Calculated properties

A copper substitutional on zirconium in monoclinic zirconium(IV) oxide in P21/c was studied in HSE06 hybrid DFT (remark: this charge state isn't settled), where its nearest-neighbor Cu-O distance (charge state +3) equals 1.77 Å and its off-center displacement of Cu (charge state +3) equals 0.93 Å.